Calculated properties

monoclinic Ge (germanium) [C2/m, #12] was studied in GFN1-xTB (tight binding), where its lowest optical phonon at the zone centre (negative if imaginary) equals 48.27 cm⁻¹.
cubic intermetallic MoAg [Pm$\bar{3}$m, #221] was studied in TPSS, where its density of states within about 0.2 eV of the Fermi level equals 1.339 states/eV per atom and its mean Fermi velocity equals 4.084 10⁵ m/s.